When In2Ga2SSe3 (No. 156) is calculated with DFT (LDA), the calculated electronic band gap is 0.35 eV.

When Ca3PCl3 perovskite (applied [110]–[001] shear of +3.6%) is calculated with HSE06@PBE, the calculated electronic band gap is 2.75 eV.

We ran HSE06@PBE on ordered Ge0.5Si0.5O2 (No. 164) (under 4 GPa pressure) and found that its calculated electronic band gap is 5.94 eV.

When Be2ZnCdO4 (No. 6) (uniaxial [100] strain of -0.5%) is calculated with HSE06@PBE, the calculated electronic band gap is 3.04 eV.